the gas-phase reaction Si(iBu)Cl3 → SiCl3 + iBu; CCSD(T)//PBE0-D3(BJ); bond dissociation enthalpy at 298 K 382.0 kJ/mol
the gas-phase reaction GaCl2Br → GaCl2 + Br; r2SCAN-D4//PBE0-D3(BJ) (remark: not checked against measurements); bond dissociation enthalpy at 298 K 341.0 kJ/mol
gas-phase reaction AsMe2(tBu) → AsMe2 + tBu; r2SCAN-D4//PBE0-D3(BJ); bond dissociation enthalpy at 298 K 210.3 kJ/mol
the gas-phase reaction Se(NH2)2 → Se(NH2) + NH2; ωB97M(2)//PBE0-D3(BJ) (remark: not checked against measurements); bond dissociation enthalpy at 298 K 238.7 kJ/mol
the gas-phase reaction WOF4(CO) → WOF4 + CO; r2SCAN-D4//PBE0-D3(BJ) (remark: this method missed its lab check); bond dissociation enthalpy at 298 K 31.1 kJ/mol
gas-phase reaction AuMe(CNMe) → AuMe + CNMe, CNMe: methyl isocyanide; PBE0-D3(BJ) (remark: this method missed its lab check); bond dissociation enthalpy at 298 K 180.1 kJ/mol; reaction entropy at 298 K and 1 bar 141 J/(mol K)
gas-phase reaction TaF4(NEt2) → TaF3(NEt2) + F; ωB97M-V//PBE0-D3(BJ); bond dissociation enthalpy at 298 K 581.4 kJ/mol; Gibbs energy of reaction at 298 K and 1 bar 537 kJ/mol; Gibbs energy of reaction at 500 K and 1 bar 507 kJ/mol; Gibbs energy of reaction at 700 K and 1 bar 476 kJ/mol
gas-phase reaction BaMe2 → BaMe + Me; ωB97M(2)//PBE0-D3(BJ) (remark: not checked against measurements); bond dissociation enthalpy at 298 K 190.2 kJ/mol
gas-phase reaction InMe3(thf) → InMe3 + THF, thf: tetrahydrofuran; CCSD(T)//PBE0-D3(BJ); bond dissociation enthalpy at 298 K 60.0 kJ/mol
gas-phase reaction AsMe2(OtBu) → AsMe2 + OtBu; CCSD(T)//PBE0-D3(BJ) (remark: not checked against measurements); bond dissociation enthalpy at 298 K 310.2 kJ/mol
gas-phase reaction Ti(OMe)3(OEt) → Ti(OMe)3 + OEt; PBE0-D3(BJ) (remark: not checked against measurements); bond dissociation enthalpy at 298 K 372.1 kJ/mol; reaction entropy at 298 K and 1 bar 217 J/(mol K)
gas-phase reaction TaCl2(NMe2)3 → TaCl(NMe2)3 + Cl; PBE0-D3(BJ); bond dissociation enthalpy at 298 K 400.0 kJ/mol; reaction entropy at 298 K and 1 bar 148 J/(mol K)
the gas-phase reaction Pt(C2H4)(CO)3 → Pt(C2H4)(CO)2 + CO; ωB97M-V//PBE0-D3(BJ) (remark: not checked against measurements); bond dissociation enthalpy at 298 K 4.9 kJ/mol; Gibbs energy of reaction at 298 K and 1 bar -33 kJ/mol; Gibbs energy of reaction at 500 K and 1 bar -61 kJ/mol; Gibbs energy of reaction at 700 K and 1 bar -88 kJ/mol
gas-phase reaction AuCl(NH3) → AuCl + NH3; CCSD(T)//PBE0-D3(BJ); bond dissociation enthalpy at 298 K 191.8 kJ/mol
gas-phase reaction SnCl3(NEtMe) → SnCl3 + NEtMe; r2SCAN-D4//PBE0-D3(BJ) (remark: not checked against measurements); bond dissociation enthalpy at 298 K 215.4 kJ/mol
the gas-phase reaction ZrCp2Cl2 → ZrCp2Cl + Cl; PBE0-D3(BJ) (remark: not checked against measurements); bond dissociation enthalpy at 298 K 420.7 kJ/mol; reaction entropy at 298 K and 1 bar 145 J/(mol K)
gas-phase reaction AlCl2(NC4H8) → AlCl2 + NC4H8, NC4H8: pyrrolidino; PBE0-D3(BJ) (remark: not checked against measurements); bond dissociation enthalpy at 298 K 361.3 kJ/mol; reaction entropy at 298 K and 1 bar 183 J/(mol K)
gas-phase reaction TePhCl → TeCl + Ph; ωB97M(2)//PBE0-D3(BJ) (remark: not checked against measurements; spin-orbit coupling is treated only roughly); bond dissociation enthalpy at 298 K 273.0 kJ/mol
gas-phase reaction CoCp(C2Me2)(CO) → CoCp(C2Me2) + CO, C2Me2: 2-butyne; ωB97M-V//PBE0-D3(BJ) (remark: this method missed its lab check; unsure, as CCSD(T) disagrees; a ground state's spin is unsure); bond dissociation enthalpy at 298 K 58.4 kJ/mol; Gibbs energy of reaction at 298 K and 1 bar 5 kJ/mol; Gibbs energy of reaction at 500 K and 1 bar -30 kJ/mol; Gibbs energy of reaction at 700 K and 1 bar -65 kJ/mol
gas-phase reaction WOF4(PMe3) → WOF4 + PMe3; PBE0-D3(BJ) (remark: this method missed its lab check); bond dissociation enthalpy at 298 K 96.1 kJ/mol; reaction entropy at 298 K and 1 bar 142 J/(mol K)
gas-phase reaction InMe2I → InMe2 + I; PBE0-D3(BJ) (remark: not checked against measurements); bond dissociation enthalpy at 298 K 306.1 kJ/mol; reaction entropy at 298 K and 1 bar 132 J/(mol K)
gas-phase reaction Sr(OH)2 → Sr(OH) + OH; CCSD(T)//PBE0-D3(BJ) (remark: not checked against measurements); bond dissociation enthalpy at 298 K 435.3 kJ/mol
gas-phase reaction InH3(PH3) → InH3 + PH3; PBE0-D3(BJ) (remark: this method missed its lab check); bond dissociation enthalpy at 298 K 44.5 kJ/mol; reaction entropy at 298 K and 1 bar 115 J/(mol K)
gas-phase reaction IrCp(CO)(SMe2) → IrCp(SMe2) + CO; ωB97M(2)//PBE0-D3(BJ) (remark: not checked against measurements; a ground state's spin is unsure); bond dissociation enthalpy at 298 K 285.2 kJ/mol
the gas-phase reaction SnH2(NCMe) → SnH2 + MeCN, NCMe: acetonitrile; ωB97M-V//PBE0-D3(BJ) (remark: not checked against measurements); bond dissociation enthalpy at 298 K 56.2 kJ/mol; Gibbs energy of reaction at 298 K and 1 bar 21 kJ/mol; Gibbs energy of reaction at 500 K and 1 bar -6 kJ/mol; Gibbs energy of reaction at 700 K and 1 bar -31 kJ/mol
gas-phase reaction AlH2(vinyl) → AlH2 + vinyl; ωB97M(2)//PBE0-D3(BJ) (remark: not checked against measurements); bond dissociation enthalpy at 298 K 388.4 kJ/mol
gas-phase reaction W(O)H4 → W(O)H3 + H; ωB97M-V//PBE0-D3(BJ) (remark: not checked against measurements); bond dissociation enthalpy at 298 K 263.5 kJ/mol; Gibbs energy of reaction at 298 K and 1 bar 226 kJ/mol; Gibbs energy of reaction at 500 K and 1 bar 201 kJ/mol; Gibbs energy of reaction at 700 K and 1 bar 174 kJ/mol
gas-phase reaction AlMe2(NH2) → AlMe(NH2) + Me; ωB97M(2)//PBE0-D3(BJ) (remark: not checked against measurements); bond dissociation enthalpy at 298 K 355.4 kJ/mol
gas-phase reaction In(OtBu)3 → In(OtBu)2 + OtBu; r2SCAN-D4//PBE0-D3(BJ) (remark: not checked against measurements); bond dissociation enthalpy at 298 K 279.8 kJ/mol
the gas-phase reaction Fe(Me-amd)2 → Fe(Me-amd) + Me-amd, Me-amd: N,N'-dimethylacetamidinato; ωB97M-V//PBE0-D3(BJ) (remark: not checked against measurements; a ground state's spin is unsure); bond dissociation enthalpy at 298 K 408.3 kJ/mol; Gibbs energy of reaction at 298 K and 1 bar 354 kJ/mol; Gibbs energy of reaction at 500 K and 1 bar 315 kJ/mol; Gibbs energy of reaction at 700 K and 1 bar 276 kJ/mol
gas-phase reaction SiF4(CO) → SiF4 + CO; r2SCAN-D4//PBE0-D3(BJ) (remark: not checked against measurements; a ligand is only loosely held); bond dissociation enthalpy at 298 K 3.2 kJ/mol
the gas-phase reaction TiCl(NMe2)3 → TiCl(NMe2)2 + NMe2; CCSD(T)//PBE0-D3(BJ) (remark: not checked against measurements); bond dissociation enthalpy at 298 K 352.8 kJ/mol